First-principles data

Compound, Space group, Functional, Mixing energy relative to FeSi and RuSi in the Pm-3m structure [meV/atom]
FeRuSi2, "P4/mmm, No. 123", SOGGA11, 31.89